Computed values

Bi12SnO20 [I23] by r2SCAN -> Fröhlich α (electrons) 2.35, polaron binding energy for electrons 112 meV, polaronic electron mass 1.2 mₑ, hole Fröhlich coupling constant 2.80, Eb (hole polaron) 135 meV, polaron mass for holes 2.2 mₑ